Simulation summary

Task: estimate the r2SCAN+rVV10 result for the etch step SF4(g) → 2 F (each on 2 Zr) + SF2 (on 1 O), with the surface's Zr-O parted (SF4 breaking its S-F bond) on pristine monoclinic ZrO2(001) (1.07 nm² cell) (remark: not checked against measurements; no saddle was found; the surface is metastable, as it has a lower form).
Answer: activation barrier (from the start of the path) 0.00 eV

Q: What does transition-state theory with Eckart tunneling on ωB97M-V//ωB97X-D3(BJ) give for the gas-phase abstraction AlCl3 + GeH3 → AlCl2 + GeH3Cl?
A: The log10 of the rate constant in cm³ molecule⁻¹ s⁻¹ (100 °C, high-pressure limit) is -24.8, the log10 of the rate constant in cm³ molecule⁻¹ s⁻¹ (200 °C, high-pressure limit) is -22.2, the log10 of the rate constant in cm³ molecule⁻¹ s⁻¹ (300 °C, high-pressure limit) is -20.5 and the log10 of the rate constant in cm³ molecule⁻¹ s⁻¹ (400 °C, high-pressure limit) is -19.2.